Co2La6Ru (C2/m, No. 12) by r2SCAN → interband imaginary permittivity ε″ at 3 eV 17, interband imaginary permittivity ε″ at 5 eV 5.8
NbRh2 (Pnma) by r2SCAN → interband imaginary permittivity ε″ at 3 eV 32, interband imaginary permittivity ε″ at 5 eV 11